{"compound": "CaBi2O7B2", "space_group": "Pnma, no. 62", "method": "r2SCAN+rVV10", "shear modulus [GPa]": 34, "Young's modulus [GPa]": 86}
{"compound": "WSnYLiO6", "space_group": "P2_1, no. 4", "method": "r²SCAN", "shear modulus [GPa]": 39, "Young's modulus [GPa]": 97}
{"compound": "aluminum sulfide", "space_group": "R-3c, no. 167", "method": "r²SCAN", "volume [Å³/atom]": 17.2}
{"compound": "LaI2Cl", "space_group": "I4/m, no. 87", "method": "r²SCAN", "calculated least direct gap [eV]": 2.80}
{"compound": "CeHfO4", "space_group": "I41/a", "method": "HSE", "calculated band gap [eV]": 3.57}
{"compound": "SnMg2Te2I2", "space_group": "R-3m, no. 166", "method": "r2SCAN+rVV10", "density [g/cm³]": 5.07, "energy above competing phases [meV/atom]": 42, "cohesive energy [eV/atom]": 3.00}
{"compound": "BiTlPt", "space_group": "F-43m, no. 216", "method": "r2SCAN+rVV10", "bulk modulus [GPa]": 91}
{"compound": "LiAlGe2P4", "space_group": "I-4", "method": "r²SCAN", "bulk modulus [GPa]": 72}
{"compound": "lithium niobate-type magnesium metagermanate(11-20)", "system": "against: InP", "method": "r2SCAN+rVV10", "semilocal ionisation energy [eV]": 8.18, "semilocal electron affinity [eV]": 4.58}
{"compound": "Ru2Hf2La3CaO12", "space_group": "P1, no. 1", "method": "r²SCAN", "energy of formation [eV/atom]": -3.04}
{"compound": "In2LiN2", "space_group": "P6_3/mmc, no. 194", "method": "r²SCAN", "mean surface energy of the equilibrium shape [J/m²]": 0.91, "share of the equilibrium shape on its main form of face [%]": 47, "flatness of the equilibrium shape": 1.62, "elongation of the equilibrium shape": 1, "sphericity of the equilibrium shape": 0.83, "formation energy of a 5 nm particle [eV per atom]": -0.098}
{"compound": "Al8Zn16La5Sr2Na", "space_group": "P4/mmm, no. 123", "method": "r2SCAN+rVV10", "remark": "the magnetic order is undecided", "largest atomic moment [μB]": 0.05, "magnetisation [T]": 0.01, "size of the spin polarisation at Fermi level [%]": 3}
{"compound": "NiMnSi2O6", "space_group": "P21/c", "system": "neutral O vacancy", "method": "r2SCAN+U", "change of the net moment by a vacancy [μB]": 0.00}
{"compound": "U5AgRb12Br36", "space_group": "P-1, no. 2", "method": "r2SCAN+U", "energy of formation [eV/atom]": -1.71}
{"compound": "Ta2SbO6F3", "space_group": "C2, no. 5", "method": "r²SCAN", "energy of formation [eV/atom]": -2.77}
{"compound": "Ti4Al2N3(01-15)", "space_group": "P-3m1, no. 164", "method": "r²SCAN", "surface energy [J/m2]": 1.49}